Simulation summary

Crystal & Space group & System & Functional & Remark & Result \\
\hline
CsBH4 (cesium tetrahydroborate) & F-43m & (001) slab, 14.4 Å film & HISS & - & E_vac − E_VBM 7.83 eV \\
PtNi3CuAl3 & P4mm & silver atom occupying a platinum lattice site, 1 in 4 & rev-vdW-DF2 & doubtful: it includes the strain energy of another functional's geometry & energy of substitution 1.23 eV \\
NbMoGe4 & C2/m & rhenium atom occupying a molybdenum lattice site, 1 in 6 & optB88-vdW & doubtful: it includes the strain energy of another functional's geometry & energy of substitution 0.67 eV \\
(001)-oriented TaW2 surface & C2/m & 12.1 Å film & PET-OMat-S (machine-learned potential) & - & E_surf 3.30 J/m2 \\
Hg3CdSeSTe2 & Pm & - & TM & doubtful: it includes the strain energy of another functional's geometry & Hg3CdSe2Te2–Hg3CdS2Te2 mixing energy (R3m endmembers as reference) -0.698 meV/atom \\
Nb2Ga & I4/mmm & - & GGA-PBEsol & - & average DOS within approximately ±0.4 eV of the Fermi level 0.857 states/eV per atom \\
Cd3AsI3 & Pm & neutral As vacancy, 28-atom cell, from the pure elements & MACE-MPA-0 (machine-learned potential) & - & energy of formation 1.52 eV \\
Ge3Si7C2 & Cm & - & r²SCAN & - & a-axis length 12.10 Å; cell length b 3.615 Å; lattice parameter c 10.33 Å \\
Ta2CN & P-6m2 & Si substituting for C, 1 in 8 & MS-B86bl & - & average DOS within approximately ±0.4 eV of the Fermi level 0.542 states/eV per atom \\
Li2CuTaTe4 & P-42m & - & GGA-PBEsol & - & one-third of the trace of the high-frequency dielectric tensor 5.825; directionally averaged long-wavelength refractive index 2.414 \\
(010)-oriented RbAgH2Br4 surface & I222 & 4.0 Å film & HSE & - & electron affinity 2.18 eV \\
(0001)-oriented Ta3W4Mo2 surface & P-3m1 & 16.5 Å film & r²SCAN+SOC & - & average DOS within approximately ±0.2 eV of the Fermi level 0.640 states/eV per atom \\